[DFT-HSE06] Sr2CAs2ClBr (space group Cm, No. 8): frequency of the lowest Γ-point optical mode (negative values denote imaginary frequencies) = 34.02 1/cm
[DFT-r2SCAN] TaZnSi2 (space group P4/mmm): ρ_0λ along c = 5.957 10⁻¹⁶ Ω m²
[DFT-PBEsol] Ga2Al2N3As (space group Pm, No. 6): formation energy = -0.61 eV per atom
[PET-OMat-S (machine-learned potential)] Nb4Rh4Sn3Sb (space group P-43m), +0.5% biaxial strain in the (111) plane: frequency of the lowest Γ-point optical mode (negative values denote imaginary frequencies) = 93.29 1/cm